a-InGaZnO4 with an OH site density of 6.9 sites/nm², reaction OH* + BuSH → SBu* + H2O (BuSH = butanethiol), 1.16 nm² cell | r²SCAN+rVV10 (remark: this method missed its lab check on barriers; one patch of a glass that a learned potential made; the slab has a lower form) | barrier height measured from the adsorbed state 0.27 eV | ETS relative to the separated reactants -0.73 eV
InCl3 adsorbed on amorphous SiO2 with 4.1 OH per nm², coverage 0.69 per nm², intact | ωB97M-V//r²SCAN+rVV10 (remark: the same calculation in r2SCAN+rVV10 missed its lab check; one small patch, and a learned potential made the glass; counts from the monomer, though the vapour can be largely dimers; the surface is metastable, as it has a lower form) | adsorption energy (negative if bound) -1.36 eV